According to r2SCAN meta-GGA, a random alloy of Be$_{x}$Mn$_{1-x}$Se (x = 0.75) in F$\bar{4}$3m has a mean nearest neighbour distances (Be–Se) of 2.26 Å and a mean nearest neighbour distances (Mn–Se) of 2.49 Å.
At the r2SCAN+rVV10 level, a random alloy of Hg0.933Ru0.067S in F-43m shows a mean nearest neighbour distances (Hg–S) of 2.56 Å and a mean nearest neighbour distances (Ru–S) of 2.25 Å.
At the r2SCAN meta-GGA level, a random alloy of RhAl$_{1-x}$Zn$_{x}$ (x = 0.267) in Pm$\bar{3}$m shows a mean nearest neighbour distances (Rh–Al) of 2.57 Å and a mean nearest neighbour distances (Rh–Zn) of 2.59 Å.
At the r2SCAN meta-GGA level, a random alloy of FePdMnAl in I4mm shows a mean nearest neighbour distances (Pd–Al) of 2.62 Å.